| compound | method | remark | result |
|---|---|---|---|
| MnGa(101)/iron(II) fluoride (101) interface | r2SCAN+rVV10 | - | shortest distance across 2.08 Å; interface dipole 0.25 eV |
| film of dinickel silicide on SiGe(110) | r2SCAN with HSE06 band edges | - | electron barrier 0.46 eV; hole barrier 0.58 eV |
| Cd₀.₄₃₇₅Mg₀.₅₆₂₅S₀.₈₇₅Se₀.₁₂₅/CdₓMg₁₋ₓS (x = 0.4375) on GaAs(001) | HSE06 with spin–orbit coupling | - | electron barrier from the first layer into the second 0.027 eV; hole barrier from the first layer into the second 0.162 eV; calculated first layer's gap 3.067 eV; calculated second layer's gap 3.256 eV |
| Fm-3m ErAs(100) on Pbcn AlTaO4(010) | r2SCAN+rVV10 with HSE06 band edges | this method failed a lab check: a barrier's change between two metals on one substrate; 4f levels left out | electron barrier 0.79 eV; hole barrier 4.20 eV |